Formula	Space group	Case	Method	Remark	Result	experimental value
GaAl₃N₂As₂	P3m1, trigonal	Te replacing As (Te_{As}) (next to 4 Al), 1 out of 8	PET-OMAD-S (machine-learned potential)	-	substitutional energy 0.7 eV	-
Zr₃SeTe₅	P3m1, trigonal	neutral vacancy on the Te sublattice (V_{Te}) (site 5 of 5), 36-atom host supercell, chemical potentials taken from the elemental phases	r2SCAN+D3(BJ)	-	ΔEf 3.3 eV	-
lanthanum aluminum oxide (LaAl₃O₆)	C2/c, monoclinic	(0 0 1)-oriented surface, thickness t = 8.2 Å	MS1	-	electron affinity 2.3 eV	-
V₆TeSe	Pm-3, cubic	-	SCAN	doubtful: it includes the strain energy of another functional's geometry	ΔE_mix vs. Pm-3n V₃Te and Pm-3n V₃Se 23.80 meV atom⁻¹	-
platinum gallium germanide (PtGaGe)	F-43m, cubic	(1 1 0)-oriented surface, thickness t = 8.4 Å	HSE12s+SOC	doubtful: it includes the strain energy of another functional's geometry	surface energy γ 1.2 J m-2	-
L21 CrCo₂Ga	-	Zn replacing Ga (Zn_{Ga}), 1 out of 8	r2SCAN	-	substitutional energy 1.1 eV	-
(1 0 0)-oriented intermetallic PdCu₃ surface	I4/mmm, tetragonal	thickness t = 9.2 Å	HISS+SOC	-	average DOS within approximately ±0.2 eV of the Fermi level 0.193 states/eV per atom	-
intermetallic CoIr₃In₈	P422, tetragonal	-	PBEsol	-	V/N 19 Å³ per atom	-
KICl₂	C2/c, monoclinic	-	sX-LDA	-	calculated direct band gap 2.980 eV	-
NbIr	Pmma	(100) surface, 13.7 Å film	HSE06	-	calculated E_gap 0.0 eV	bulk NbIr (phase not stated): band gap = 0 eV (a metal, no gap)
tantalum selenide (Ta₇Se₁₂)	C2/m, monoclinic	freestanding sheet, 2 ML	HISS	-	calculated E_gap 0.0 eV	-
nickel gallium arsenide (Ni₇GaAs₂)	I4/mmm, tetragonal	(1 0 0)-oriented surface, thickness t = 7.2 Å	LDA	doubtful: it includes the strain energy of another functional's geometry	surface energy γ 1.8 J m-2	-
intermetallic V₁₂Al₃Sn	Pmmm, orthorhombic	neutral vacancy on the Al sublattice (v_{Al}) (site 1 of 2), 32-atom host supercell, chemical potentials taken from the elemental phases	BEEF-vdW	doubtful: it includes the strain energy of another functional's geometry	ΔEf 3.4 eV	-
MgCd₃STe₃	P3m1, trigonal	Cl replacing S (Cl_{S}), 1 out of 4	LDA	-	calculated widest DOS gap near the Fermi level EF 0.487 eV; calculated E_LUMO − E_HOMO 0.000 eV	-
Hf₃S₃Se₂Te	P3m1, trigonal	As replacing Te (As_{Te}), 1 out of 4	MACE-MPA-0 (machine-learned potential)	doubtful: it includes the strain energy of another functional's geometry	substitutional energy 1.0 eV	-
(1 1 0)-oriented SrGeF₆ surface	Fm-3m, cubic	thickness t = 5.9 Å	HSE06	-	ionization energy 10.1 eV	-